formula & symmetry & theory & B0 [GPa] \\
\hline
TaMoN2 & Pmma & MACE-MPA-0 (machine-learned potential) & 412 \\
Cu2ScAlCl8 & C2 & PET-OMat-S (machine-learned potential) & 6 \\
NaLiCuPS4 & I-4 & LDA & 48 \\
Sc4GaAs5 & Imm2 & PBEsol & 59 \\
AcZn2VN4 & I-42m & PBEsol & 145 \\
SrCaCuGa & Amm2 & PET-OMat-S (machine-learned potential) & 31 \\
Ba3SrHf2S8 & C2 & PET-OMat-S (machine-learned potential) & 28 \\
Nb3Mo5 & C2 & PET-OMAD-S (machine-learned potential) & 218 \\
Cu2PbSTeSe & P2_1 & PBEsol & 54 \\
Ba2Ag2SO3 & Fmmm & MACE-MPA-0 (machine-learned potential) & 67 \\
CuPd2Sn & P4/mmm & PET-OMAD-S (machine-learned potential) & 154 \\
NaAuSrSe2 & P2/c & PBEsol & 34 \\
MgZrIrIn & F-43m & LDA & 151 \\
ZrTiW & Imma & PBEsol & 160 \\
Mg6In2C & P4/mmm & MACE-MPA-0 (machine-learned potential) & 46 \\
Ge3Si & R3m & PBEsol & 74 \\